Within r2SCAN on HSE06 geometries, Sn on Hf's site next to interstitial O in monoclinic HfO2 (P21/c) (charge -1, spin 1/2, about C1 symmetry, nucleus: O with 2 O at 2.04 to 2.31 Å and 3 Hf at 2.10 to 2.34 Å, part of the defect and with the most spin) (remark: this charge is never the stable one; in a test radical the isotropic part was over 25% off the all-electron value) is found to have an isotropic hyperfine parameter a for ¹⁷O of -86.5 MHz and a ¹⁷O anisotropic hfi parameter (A∥ − a)/2 of -93.7 MHz. Within DD-PBE0 on HSE06 geometries, vanadium (V, which isn't a vacancy) on Al's site in α-Al2O3 (R-3c) (charge +1, spin 1/2, about C1 symmetry, nucleus: O with 3 Al at 1.87 to 2.00 Å and 1 V at 2.00 Å, 2.0 Å from the atom with the most spin) is found to have an isotropic hyperfine parameter a for ¹⁷O of -0.21 MHz, a ¹⁷O anisotropic hfi parameter (A∥ − a)/2 of -3.14 MHz, an oxygen-17 quadrupole coupling constant (QCC) of 2.85 MHz and an integrated spin magnetization in the atom's Voronoi volume of 0.012 electrons.